First-principles data

crystal; case; method; remark; ΔEB(Zn 2p3/2) relative to the substrate line [eV]
am-InGaZnO4 with a surface OH concentration of 6.9 per nm²; "surface Zn atom (bonded to 4 O; 2.6 Å below the adsorbate-free surface's top heavy atom) beside intact adsorbed ZrCl4, θ = 0.86 nm⁻²"; HSE06 ΔSCF on r2SCAN+rVV10 geometries; "its lab check passed, but had no case like this; one small patch, and a learned potential made the glass; the surface is metastable, as it has a lower form; a bond of the surface opens"; -0.15